BiIn₂SbTe₆ (space group Cm), neutral interstitial Cu atom, 30-atom host supercell by HSE06+D3(BJ) => computed gap between the highest occupied and lowest unoccupied levels 0.000 eV
YPSe (space group Cm), substitutional Br impurity at the P site (site 1 of 2), on 1 of 10 sublattice sites by HSE06 => computed gap between the highest occupied and lowest unoccupied levels 0.000 eV
Mg₅Zn₃Se₈ (space group Cmm2), substitutional Bi impurity at the Zn site (site 2 of 2), on 1 of 6 sublattice sites by DD-r2SCANH => computed gap between the highest occupied and lowest unoccupied levels 1.414 eV, net μ_spin per cell 1 μB, largest atomic spin magnetic moment 0.331 μB
In₆PAs₂Sb₃ (space group P3m1) by r²SCAN => computed gap between the highest occupied and lowest unoccupied levels 0.000 eV
Hg₈STe₇ (space group Fmm2), neutral Hg vacancy (site 1 of 4), 32-atom host supercell by r2SCAN+D4 => computed gap between the highest occupied and lowest unoccupied levels 0.000 eV
zirconium(IV) selenide (ZrSe₂) (space group P6₃/mmc), substitutional I impurity at the Se site (site 2 of 2), on 1 of 24 sublattice sites by SOGGA11 => computed gap between the highest occupied and lowest unoccupied levels 0.000 eV
In₂NAs (space group P1), neutral N vacancy (site 3 of 3), 24-atom host supercell by PBEsol => computed gap between the highest occupied and lowest unoccupied levels 0.000 eV
Sn₂GeSSe₅ (space group P3m1), substitutional Bi impurity at the Sn site (site 1 of 2), on 1 of 8 sublattice sites by r2SCAN+rVV10 => computed gap between the highest occupied and lowest unoccupied levels 0.000 eV
alpha-cristobalite germanium(IV) oxide (space group P4₁2₁2), substitutional Sb impurity at the Ge site, on 1 of 8 sublattice sites by GW (G₀W₀@r2SCAN) => computed gap between the highest occupied and lowest unoccupied levels 2.690 eV
InAlN₂ (space group R3m), substitutional C impurity at the N site (next to 1 Al and 3 In), on 1 of 16 sublattice sites by SG4 => computed gap between the highest occupied and lowest unoccupied levels 0.000 eV
Hf₂SnS₄Se₂ (space group P3m1), substitutional As impurity at the S site (site 4 of 4), on 1 of 16 sublattice sites by LDA (remark: doubtful: the moment doesn't fit the electron count, so bands are partly filled on this k-mesh) => computed gap between the highest occupied and lowest unoccupied levels 0.000 eV
RaCuB2O5 (space group C2), neutral Cu interstitial, 27-atom cell by HSE06 => computed gap between the highest occupied and lowest unoccupied levels 0.065 eV, largest atomic spin magnetic moment 0.753 μB
Ba₂Mg₂Sb₂O (space group P6₃/mmc), neutral Sb vacancy, 42-atom host supercell by DD-RSH-CAM => computed gap between the highest occupied and lowest unoccupied levels 0.000 eV
MgZnSiO4 (space group Pmc21), Cu substituting for Mg, 1 in 4 by HSE06 => computed gap between the highest occupied and lowest unoccupied levels 3.606 eV, net μ_spin per cell 1 μB, largest atomic spin magnetic moment 0.750 μB
ZrSn₃S₆Se₂ (space group P3m1), substitutional As impurity at the Se site (next to 3 Zr), on 1 of 6 sublattice sites by GAM => computed gap between the highest occupied and lowest unoccupied levels 0.000 eV
Hf₅RuZn₄ (space group P4/mmm), substitutional Y impurity at the Hf site (site 3 of 3), Y doping level: 4% by HSE06 => computed gap between the highest occupied and lowest unoccupied levels 0.000 eV
stannite CZGeSe (space group I4̄2m), substitutional Ti impurity at the Cu site, on 1 of 8 sublattice sites by r²SCAN (remark: doubtful: the moment doesn't fit the electron count, so bands are partly filled on this k-mesh) => computed gap between the highest occupied and lowest unoccupied levels 0.000 eV
ZnAt₂ (space group I4̄2d), neutral At-on-Zn antisite, 30-atom host supercell by revPBE0 => computed gap between the highest occupied and lowest unoccupied levels 2.008 eV, net μ_spin per cell 3 μB, largest atomic spin magnetic moment 1.088 μB
Hf₄ZrSe₈Te₂, neutral Zr-on-Hf antisite (site 2 of 4) in a sheet, 30-atom host supercell by sX-LDA (remark: doubtful: the cell may not be fully relaxed) => computed gap between the highest occupied and lowest unoccupied levels 0.140 eV
YSc₇N₈ (space group Fm3̄m) by WC (remark: doubtful: the k-points may have missed a band edge, or a crossing of bands) => computed gap between the highest occupied and lowest unoccupied levels 0.031 eV
AgCd₂GaS₂Se₂ (space group Pm), neutral Cd vacancy (site 2 of 2), 32-atom host supercell by PBEsol => computed gap between the highest occupied and lowest unoccupied levels 0.000 eV
MgTl2SnS4 (space group I-42m), Bi substituting for Sn, 1 in 4 by PBEsol => computed gap between the highest occupied and lowest unoccupied levels 0.000 eV
MoTlOI₄ (space group P1) by LDA (remark: not the ground state; doubtful: the moment doesn't fit the electron count, so bands are partly filled on this k-mesh) => computed gap between the highest occupied and lowest unoccupied levels 0.000 eV
HgZn₂S₂Te (space group P3m1), substitutional Se impurity at the S site (site 2 of 4), Se doping level: 6.25% by PBEsol (remark: doubtful: the cells may differ in a second way, such as a distortion that only some of them made, so their differences needn't come from the stated change) => computed gap between the highest occupied and lowest unoccupied levels 0.000 eV